oxygen vacancy (V_O) close to the interface between amorphous SiO2 and amorphous InGaZnO4, distance from interface 2 into the amorphous SiO2: 1.5 Å | HISS (remark: one site in one model; one charge is only metastable; includes a wider rearrangement of the stack; the carrier is trapped on other atoms nearby; the same calculation in HSE06 missed its lab check) | ε(+1/0) − E_VBM, a-InGaZnO4 3.67 eV
Zn_Al defect near the interface between amorphous Al2O3 and the amorphous InGaZnO4 beneath it, interface 2, depth 0.4 Å into a-Al2O3, 4 oxygen neighbors | TASK (remark: one site in one model; a metastable level in HSE06; the glass itself may hold the carrier; not converged with the cell's size; the same calculation in HSE06 missed its lab check) | ε(0/-1) − E_VBM, a-InGaZnO4 0.40 eV
interstitial oxygen near the interface between amorphous HfO2 and the underlying amorphous InGaZnO4, a-InGaZnO4, 6.9 Å from interface 2, neighbours 1 In + 1 O + 1 Zn at q = 0, 1 Ga + 3 Zn at q = -2 | HSE06 (remark: one site in one model; a metastable level; the glass itself may hold the carrier; includes a wider rearrangement of the stack; the defect moves or rebonds away from this site; not converged with the cell's size; its depth differs with its charge; this method missed its lab check) | ε(-1/-2) − E_VBM, a-InGaZnO4 0.93 eV | conduction band minimum of amorphous InGaZnO4 minus the (-1/-2) charge transition level 1.69 eV | ε(-1/-2) − E_VBM, a-HfO2 0.37 eV | conduction band minimum of amorphous HfO2 minus the (-1/-2) charge transition level 5.19 eV